First-principles data

Crystal  Space group  System  Functional  Remark  Result
PbCo4U  F-43m, #216  -  PET-OMat-S (machine-learned potential)  -  speed of sound (longitudinal, polycrystalline) 3.849 km/s; v_t (polycrystal) 1.729 km/s; Debye temperature from elastic wave velocities 238.6 K
Cu4Cl2IBr  I-4  -  DFT (PBEsol)  -  CBM effective mass 0.16 m_0
Nb2CoIrNi8  P-4m2  +1.6% uniaxial strain along [100]  DFT (PBEsol)  -  c-axis lattice parameter 6.514 angstrom; mass per unit volume 10.65 g cm⁻³; average nearest-neighbor distance 2.432 angstrom; min. Nb–1NN distance 2.701 angstrom; longest Nb–X distance (X = first-shell neighbor) 2.873 angstrom; mean strain normal to the load axis -0.445 %
Sn2TaSe6  C2/m, #12  -  DFT-LDA  doubtful: it includes the strain energy of another functional's geometry  E_form -0.4 eV/atom
ordered Si0.125Ge0.875N2  R-3, #148  -  TM  doubtful: it includes the strain energy of another functional's geometry  E_form 0.0 eV/atom
Sn3TiSSe7  P3m1, #156  at a pressure of 1 GPa  r2SCAN+D3(BJ)  -  computed bandgap energy 0.3 eV
AgCu2  P63/mmc, #194  -  PET-OMat-S (machine-learned potential)  -  mean atomic volume 14 Å³ per atom
OsNaCsO4  I-4, #82  -  BLYP  -  incompressibility 14 GPa
ZrTiV3Pt  R3m  -  DFT (PBEsol)  -  E_form -0.4 eV/atom
γ-CsPbI3  Pnma  -0.75% biaxial strain in the (001) plane  DFT (r2SCAN)  -  E_strain 0.424 meV atom⁻¹; average of the two in-plane principal stresses (tension taken as positive) -0.179 GPa
Rb6H4ClF  C2/m, #12  in the unit cell of K6H4ClF  DFT (r2SCAN)  doubtful  hole effective mass (harmonic mean over directions) 1.685 m_0
V3CP  Cmcm, #63  biaxial ε_∥ = -0.5%, (001) plane  PET-OMat-S (machine-learned potential)  -  mean atomic volume 11 Å³ per atom
Al2CdO4  P21/m, #11  biaxial ε_∥ = -2%, (001) plane  hybrid DFT (HSE06)  -  computed bandgap energy 4.1 eV
HfFr2H6  P-3m1, #164  -  DFT (r2SCAN)  doubtful  CBM effective mass 1.25 m_0
ordered Ga0.5Al0.5P  P3m1, #156  -  DFT (PBEsol)  -  lowest zone-center optical phonon frequency (negative if imaginary) 85.81 cm⁻¹; average high-frequency dielectric constant 9.446; n_∞ (orientational average) 3.074
RhCoTiSi  Cmmm, #65  -  DFT (r2SCAN)  -  density of states within about 0.4 eV of the Fermi energy 0.600 states/eV per atom